Within PBE0-D3(BJ)//ωB97X-D3(BJ), the product complex of the gas-phase abstraction NbH3Cp2 + OH → NbH2Cp2 + H2O (doublet state) (remark: not checked against measurements) is found to have an enthalpy at 298 K relative to the separated reactants of -256.1 kJ/mol.
Within ωB97M-V//ωB97X-D3(BJ), the prereaction complex for gas-phase formation of GaF2I and HF from GaF3 and HI by protonolysis (singlet spin state) (remark: not checked against measurements) is found to have an enthalpy at 298 K relative to the separated reactants of -43.8 kJ/mol.